Calculated properties

Within r²SCAN+rVV10, I4/mmm PbF4(001) on R-3m NiBr2(0001) is found to have an ideal work of separation (W_sep) of 0.20 J/m², a shortest film–substrate distance of 3.02 Å and a potential step due to the interface dipole of 1.85 eV.
Sn(100) on top of rhombohedral oxyfluoride-structured YOF(0001) was studied in r²SCAN+rVV10 with HSE06 band edges, where its n-type barrier height equals 3.17 eV.
cubic ScS(100)/orthorhombic BaAu2P4(111) was studied in r²SCAN+rVV10 with HSE06 band edges (remark: this method failed a lab check: a barrier's change between two metals on one substrate), where its n-type barrier height equals 0.30 eV and its p-type barrier height equals 0.47 eV.
Ge/Zn0.6875Mg0.3125S0.625Te0.375 on a (110) Ge substrate was studied in HSE06+SOC, where its E_v(Ge) - E_v(Zn0.6875Mg0.3125S0.625Te0.375) equals 1.250 eV, its calculated energy gap of Ge equals 0.716 eV and its calculated energy gap of Zn0.6875Mg0.3125S0.625Te0.375 equals 2.161 eV.
Within r²SCAN with hybrid band edges, Si with a Ti0.6Sr0.4O1.6 overlayer (remark: a learned potential made the glass; this method failed its lab check) is found to have a conduction-band offset ΔE_c (barrier for electrons) of 0.91 eV and a valence-band offset ΔE_v (barrier for holes) of 3.591 eV.
Within r²SCAN with HSE06 band edges, GaAs(001) covered by RhSi (remark: this method failed a lab check: a barrier's change between two contacts on one III–V crystal; this method failed a lab check: a barrier's change between two nitrides or other such compounds on Si or Ge) is found to have an n-type barrier height of 0.67 eV and a p-type barrier height of 0.56 eV.
Within r²SCAN+rVV10 with HSE06 band edges, P4/mmm MnPt(101) on Ibam SiSe2(100) (remark: this method failed a lab check: a barrier's change between two metals on one substrate) is found to have an n-type barrier height of 1.17 eV and a p-type barrier height of 1.49 eV.
Si(110) covered by C49-TiSi2, with segregated Au was studied in DFT-r2SCAN, where its energy per unit interface area equals 1.13 J/m².
Within r²SCAN+rVV10, tetragonal Hf2Si(101) on hexagonal SrCuAs(10-10) (remark: this method failed a lab check: work of separation) is found to have an ideal work of separation (W_sep) of 1.97 J/m².
Within r²SCAN+rVV10, cubic ScN(100) on monoclinic HfSe3(001) is found to have an ideal work of separation (W_sep) of 0.60 J/m², a shortest film–substrate distance of 3.05 Å and a potential step due to the interface dipole of -1.48 eV.
Within DFT-r2SCAN, Ge(110) covered by YIr is found to have an energy per unit interface area of -0.75 J/m².
CdTe(001) covered by Mg was studied in DFT-r2SCAN, where its energy per unit interface area equals -0.73 J/m².
Within DFT-r2SCAN, Os-doped W at 750 K is found to have a grain boundary segregation free energy of -1.251 eV, a minimum segregation energy of -1.722 eV and a change in crystal volume due to one solute atom of -1.646 Å3.
Within r²SCAN+rVV10, Al3Sc(111) on TiSi(110) (FeB structure) is found to have a separation work of 2.28 J/m², a work of adhesion W_ad (at most 2γ_metal) of 2.28 J/m², a Young's contact angle of 59 degrees and an interface distance d_int of 1.89 Å.
In0.8125Ga0.1875As/In0.1875Al0.125Ga0.6875Sb on a (110) InAs substrate was studied in HSE06+SOC, where its E_c(In0.1875Al0.125Ga0.6875Sb) - E_c(In0.8125Ga0.1875As) equals 1.064 eV, its E_v(In0.8125Ga0.1875As) - E_v(In0.1875Al0.125Ga0.6875Sb) equals -0.630 eV, its calculated energy gap of In0.8125Ga0.1875As equals 0.213 eV and its calculated energy gap of In0.1875Al0.125Ga0.6875Sb equals 0.647 eV.
Within r²SCAN+rVV10, β-MoTe2(001) on tetragonal HfO2(101) (remark: this method failed a lab check: work of separation) is found to have an ideal work of separation (W_sep) of 0.49 J/m².